PtBi2 (Pnnm), (110) surface, 8.6 Å film
functional: r²SCAN+SOC
remark: doubtful: it includes the strain energy of another functional's geometry
E_surf: 0.71 J/m^2

CaIr4Si2 (P4_2/mnm), neutral vacant Ir site (Va_Ir), 28-atom cell
functional: rev-vdW-DF2
density of states within about 0.4 eV of the Fermi energy: 0.621 states/eV per atom

Ru2Si, slab cut parallel to the (010) plane, about 8 Å thick
functional: DFT (PBEsol)
lattice parameter along the a axis: 5.234 angstrom
lattice parameter b: 7.388 angstrom
mean nearest-neighbor separation: 2.403 angstrom
vertical distance between the top and bottom atoms: 6.040 angstrom

Y2Rh2Zn (Immm), (100) surface, 10.2 Å film
functional: vdW-DF-cx
remark: doubtful: it includes the strain energy of another functional's geometry
E_surf: 1.65 J/m^2

Fe2Pd3Ni, (100) film, about 12 Å thick ({112} on the underlying tetragonal axes), with Co for the outermost Fe
functional: DFT (r2SCAN)
remark: doubtful: the cell isn't fully relaxed
theoretical bandgap: 0.00 eV

GeSiC3 (Imm2)
functional: DFT (LDA)
density of states within about 0.4 eV of the Fermi energy: 0.097 states/eV per atom

PtAs (P6_3/mmc), (10-10) facet, 13.4 Å film
functional: DFT (r2SCAN)
density of states within about 0.2 eV of the Fermi energy: 0.466 states/eV per atom

HfZrSnN (P-6m2), neutral antisite Sn on the Zr sublattice (Sn_Zr), 32-atom cell
functional: DFT (r2SCAN)
mean radial displacement of the defect's first coordination shell (positive outward): 0.282 angstrom
largest atomic shift in the host crystal: 0.284 angstrom